DFT results

clean Mo(110), H2O adsorbed on a full inhibitor layer of acetic acid (bound by AcOH → C2H3O* + O* + ½ H2; 3.9 per nm²), 1.54 nm² supercell, gas pressure 10 Pa
functional: transition-state theory on r2SCAN+rVV10
remark: this method missed its lab check on layers' densities and losses
common logarithm of the fraction of sites occupied by the intact molecule at equilibrium at 250 °C, disregarding reactions: -6.4

bare W(110), MoCl5 adsorbed, 1.13 nm² cell, gas at 10 Pa
functional: transition-state theory on rev-vdW-DF2//r2SCAN+rVV10
remark: this method missed its lab check on desorption; a lower, reacted state exists; its electronic state is in doubt
common logarithm of the fraction of sites occupied by the intact molecule at equilibrium at 250 °C, disregarding reactions: 0.0

amorphous Al2O3 with 7.2 OH per nm², MoCl5 adsorbed on a full inhibitor layer of isopropanol (bound by iPrOH + OH* → C3H7O* + H2O; 3.6 per nm²), less one molecule per cell,, 1.11 nm² cell, gas at 10 Pa
functional: transition-state theory on r2SCAN+rVV10
remark: not checked against measurements; one patch of a glass that a learned potential made; the slab has a lower form; with estimated vibrations
common logarithm of the fraction of sites occupied by the intact molecule at equilibrium at 400 °C, disregarding reactions: -8.5

clean Ru(0001), tetrakis(dimethylamido)titanium adsorbed on a full inhibitor layer of (dimethylamino)trimethylsilane (bound by SiMe3(NMe2) → SiC5H14N* + ½ H2; 1.9 per nm²), less one molecule per cell,, 1.57 nm² supercell, gas pressure 10 Pa
functional: transition-state theory on rev-vdW-DF2//r2SCAN+rVV10
remark: not checked against measurements; with estimated vibrations
common logarithm of the fraction of sites occupied by the intact molecule at equilibrium at 250 °C, disregarding reactions: -6.1

amorphous Si<sub>3</sub>N<sub>4</sub> with surface densities of 4.3 NH<sub>2</sub> and 4.3 NH per nm², (cyclopentadienyl)trimethoxohafnium adsorbed on a full inhibitor layer of acetylacetone (enol) (bound by Hacac + NH2* → C5H7O2* + NH3; 3.4 per nm²), 1.16 nm² supercell, gas pressure 10 Pa
functional: transition-state theory on optB88-vdW//r2SCAN+rVV10
remark: not checked against measurements; one patch of a glass that a learned potential made; the slab has a lower form; with estimated vibrations
common logarithm of the fraction of sites occupied by the intact molecule at equilibrium at 250 °C, disregarding reactions: -4.7

amorphous TiO<sub>2</sub> surface bearing 4.1 OH groups per nm², MoO2Cl2 adsorbed on a full inhibitor layer of bis(dimethylamino)dimethylsilane (bound by SiMe2(NMe2)2 + H* → SiC4H12N* + C2H7N; 2.0 per nm²), less one molecule per cell,, 1.46 nm² supercell, gas pressure 10 Pa
functional: transition-state theory on rev-vdW-DF2//r2SCAN+rVV10
remark: not checked against measurements; one patch of a glass that a learned potential made; with estimated vibrations
common logarithm of the fraction of sites occupied by the intact molecule at equilibrium at 400 °C, disregarding reactions: -7.1

clean C54-TiSi<sub>2</sub>(001), tetrakis(dimethylamido)hafnium adsorbed on a full inhibitor layer of aniline (bound by aniline → C6H6N* + H*; 4.5 per nm²), 1.57 nm² supercell, gas pressure 10 Pa
functional: transition-state theory on r2SCAN+rVV10
remark: not checked against measurements; the slab has a lower form; with estimated vibrations
common logarithm of the fraction of sites occupied by the intact molecule at equilibrium at 250 °C, disregarding reactions: -9.9

bare TiN(100), bis(cyclopentadienyl)ruthenium adsorbed on a full inhibitor layer of 3-hexyne (bound by hexyne → C6H9* + ½ H2; 2.8 per nm²), less one molecule per cell,, 1.78 nm² cell, gas at 10 Pa
functional: transition-state theory on optB88-vdW//r2SCAN+rVV10
remark: not checked against measurements; with estimated vibrations
common logarithm of the fraction of sites occupied by the intact molecule at equilibrium at 250 °C, disregarding reactions: -3.2

adsorbate-free amorphous HfO<sub>2</sub>, tetrakis(ethylmethylamido)hafnium adsorbed, 1.19 nm² supercell, gas pressure 10 Pa
functional: transition-state theory on r2SCAN+rVV10
remark: crowded by its periodic images; one patch of a glass that a learned potential made; the adsorbed molecule has a nearly broken bond
common logarithm of the fraction of sites occupied by the intact molecule at equilibrium at 250 °C, disregarding reactions: 0.0

4H-SiC(0001) with 1 ML of OH (one atop each surface Si), tricarbonyl(trimethylenemethane)ruthenium adsorbed, 0.98 nm² supercell, gas pressure 10 Pa
functional: transition-state theory on HSE06-D3(BJ)//r2SCAN+rVV10
remark: not checked against measurements; on the hexagonally stacked one of this polytype's two terraces
common logarithm of the fraction of sites occupied by the intact molecule at equilibrium at 250 °C, disregarding reactions: -9.0

amorphous Ta2O5 with 4.7 OH per nm², MoCl5 adsorbed on a full inhibitor layer of butylphosphonic acid (bound by BuPO3H2 + OH* → PC4H10O3* + H2O; 4.7 per nm²), 1.27 nm² cell, gas at 10 Pa
functional: transition-state theory on rev-vdW-DF2//r2SCAN+rVV10
remark: not checked against measurements; one patch of a glass that a learned potential made; the slab has a lower form; with estimated vibrations
common logarithm of the fraction of sites occupied by the intact molecule at equilibrium at 400 °C, disregarding reactions: -9.5

amorphous SiO<sub>2</sub> surface bearing 4.1 OH groups per nm², TaCl5 adsorbed on a full inhibitor layer of (dimethylamino)trimethylsilane (bound by SiMe3(NMe2) + H* → SiC3H9* + C2H7N; 2.8 per nm²), 1.45 nm² supercell, gas pressure 10 Pa
functional: transition-state theory on HSE06-D3(BJ)//r2SCAN+rVV10
remark: not checked against measurements; one patch of a glass that a learned potential made; the slab has a lower form; with estimated vibrations
common logarithm of the fraction of sites occupied by the intact molecule at equilibrium at 400 °C, disregarding reactions: -8.6

bare Co(0001), bis(cyclopentadienyl)cobalt adsorbed on a full inhibitor layer of aniline (bound by aniline → C6H6N* + ½ H2; 2.0 per nm²), 1.47 nm² cell, gas at 10 Pa
functional: transition-state theory on optB88-vdW//r2SCAN+rVV10
remark: not checked against measurements; its electronic state is in doubt; the inhibitors move aside, over an unknown barrier; with estimated vibrations
common logarithm of the fraction of sites occupied by the intact molecule at equilibrium at 250 °C, disregarding reactions: -2.3

amorphous WO<sub>3</sub> surface bearing 4.1 OH groups per square nanometer, a model of the native oxide on W metal, MoOF4 adsorbed, 1.46 nm² supercell, gas pressure 10 Pa
functional: transition-state theory on optB88-vdW//r2SCAN+rVV10
remark: not checked against measurements; one patch of a glass that a learned potential made
common logarithm of the fraction of sites occupied by the intact molecule at equilibrium at 250 °C, disregarding reactions: -4.5

clean Cu(111), tetrakis(ethylmethylamido)hafnium adsorbed, 1.48 nm² supercell, gas pressure 10 Pa
functional: transition-state theory on rev-vdW-DF2//r2SCAN+rVV10
remark: this method missed its lab check on desorption
common logarithm of the fraction of sites occupied by the intact molecule at equilibrium at 250 °C, disregarding reactions: -5.7

amorphous MoO3 with 4.1 OH per nm² (a model of molybdenum's native oxide), MoO2Cl2 adsorbed on a full inhibitor layer of butylphosphonic acid (bound by BuPO3H2 + OH* → PC4H10O3* + H2O; 3.4 per nm²), 1.46 nm² cell, gas at 10 Pa
functional: transition-state theory on rev-vdW-DF2//r2SCAN+rVV10
remark: not checked against measurements; one patch of a glass that a learned potential made; with estimated vibrations
common logarithm of the fraction of sites occupied by the intact molecule at equilibrium at 400 °C, disregarding reactions: -10.2